Calculated properties

gaseous WOF4(AsH3)⁺, doublet, cation of: (arsine)tetrafluorooxotungsten by ωB97X-D3(BJ) => As–W–O angle 103 degrees, smallest F–W–F valence angle 80 degrees, maximum F-W-F angle 151 degrees, smallest angle subtended at tungsten by its fluorine and oxygen neighbours 103 degrees, widest F–W–O angle 106 degrees